{"compound": "Ni3SeO5", "space_group": "R3", "method": "HSE", "remark": "doubtful: it includes the strain energy of another functional's geometry", "NiO2–NiSe2 mixing energy (P-3m1 endmembers as reference) [meV atom⁻¹]": -20.50}